Simulation summary

Formula	Symmetry	Case	Theory	Remark	net spin moment [μB/atom]	experimental value
MoTlOCl4	C2, #5	-	HSE	-	0.1	-
CaCoOS	Cmc21, #36	+1.5% shear deformation between [010] and [100]	HSE	-	0.0	-
intermetallic ZrNiCuZn	F-43m, #216	at the lattice parameters of TiNiCuZn	HSE	-	0.1	-
gamma′-Fe3PdN	-	-	MS-PBEl	-	1.7	-
paramontroseite vanadium dioxide	-	+2% (001) biaxial strain	optPBE-vdW	-	0.3	-
intermetallic PtNi5	P-6m2, #187	-1.5% (0001) biaxial strain	HSE	doubtful: the run may have ended in a false, metastable or unconverged electronic or spin state	0.8	-
MnGaGe (manganese gallium germanide)	P4/nmm, #129	-3.6% biaxial (100) strain at constant perpendicular cell length	HISS	-	1.3	unstrained MnGaGe (Cu2Sb type, P4/nmm): saturation moment per atom = 0.553 μB
intermetallic EuNiZnAl2	Fmm2, #42	-	WC	-	1.4	-
Sc5FePo6	P-31m, #162	-	rev-vdW-DF2	not the ground state	0.3	-
L10 IrMn	-	+5.4% shear deformation between [110] and [001]	GGA-PBEsol	-	0.0	-
MoVS4 (molybdenum vanadium sulfide)	P-6m2, #187	-	r2SCAN+rVV10+SOC	-	0.2	-
intermetallic IrRh5Ni3	P31m, #157	-	LDA	doubtful: the smearing may have much effect on the result	0.0	-
VMoSSe3	P3m1, #156	-	r2SCAN+D3(BJ)+SOC	-	0.2	-
trimanganese silicide	Pm-3m, #221	-	GGA-PBEsol	-	1.2	-
Sr2Co2GaGe (strontium cobalt gallium germanide)	P4mm, #99	at the lattice parameters of Sr2Ir2GaGe	HSE	-	0.6	-
Mn2RhB2 (manganese rhodium boride)	Cmmm, #65	+3% shear deformation between [010] and [001]	HSE12s	-	1.7	-
Rb2MnI4 (rubidium manganese iodide)	I4/mmm, #139	-2.25% (001) biaxial strain	rMS-RPBEl	-	0.0	-
K2MnF2Cl4	I4/mmm, #139	-	GGA-PBEsol	-	0.3	-
intermetallic Co3Al	Fm-3m, #225	-	GGA-PBEsol	-	1.0	-
Fr2RhF5 (francium rhodium fluoride)	P4/mmm, #123	-	GGA-PBEsol	-	0.0	-
FeCo2PtB2 (iron cobalt platinum boride)	Fmm2, #42	-	HSE	-	1.0	-
Ca4MnFeN4	Cm	-	r2SCAN+SOC	not the ground state	0.5	-
CrPb2	P6422	-	GGA-PBEsol	-	1.4	-
Ba2VS2Se2	I4/mmm, #139	-	r²SCAN	-	0.1	-
isoferroplatinum (FePt3)	-	under uniaxial strain of +3% in the [110] direction, other dimensions fixed	AM05	not the ground state	1.1	unstrained FePt3 (disordered, Fm-3m): saturation moment per atom = 1 μB (disordered by plastic deformation, 24.9 at.% Fe)
LaMnFeSi2 (lanthanum manganese iron silicide)	I-4m2, #119	-	r²SCAN	-	1.2	-
intermetallic AuFe2Zn	P4/mmm, #123	-	optB88-vdW	-	1.3	-
K2YCoO4	Pm	-	r2SCAN+rVV10	-	0.0	-
intermetallic SrNiMnZn	R3m, #160	-	r2SCAN+SOC	-	1.1	-
GdHBr2	P63/mmc, #194	at the lattice parameters of ErHBr2	LDA+U	-	1.7	-
VH4O2Br2	C2/m, #12	-	HSE	not the ground state	0.3	-
RhNiP (rhodium nickel phosphide)	F-43m, #216	at the lattice parameters of CuNiP	rSCAN	-	0.0	-